Computed values

compound, space group, system, theory, remark, result
Ge7Si9, P1, (010) surface, r2SCAN meta-GGA, -, γ_surf 1.4 J/m²
GaNdSrO₄, Cmcm, -, rev-vdW-DF2, 4f levels left out, calculated VBM–CBM gap 3.3 eV